{"formula": "a-InGaZnO₄ at a low density of 5.53 g/cm³", "case": "O atom (of those within 4 Å) whose 1s level changes most at an O vacancy (charge +2)", "xc": "r2SCAN with a full core hole", "remark": "such values missed their lab check; a learned potential made the glass; some sites include a lasting rearrangement of the glass", "O K-edge XAS centroid shift std. dev. (1σ, 33 sites) [eV]": 0.22, "defect-induced shift of the O K-edge XANES centroid for the same atom (mean of the 3 sites with 1 Ga + 3 Zn coordination) [eV]": -0.34, "defect-induced shift of the O K-edge XANES centroid for the same atom (mean of the 5 sites with 2 In + 1 Ga coordination) [eV]": 0.02, "O K-edge XAS centroid shift versus the same atom in the defect-free cell, averaged over 3 sites with 2 In, 1 Ga and 1 Zn neighbours [eV]": -0.18, "O K-edge XAS centroid shift versus the same atom in the defect-free cell, averaged over 4 sites with 1 In, 1 Ga and 1 Zn neighbours [eV]": -0.20, "O K-edge XAS centroid shift versus the same atom in the defect-free cell, averaged over 4 sites with 1 In, 1 Ga and 2 Zn neighbours [eV]": -0.16}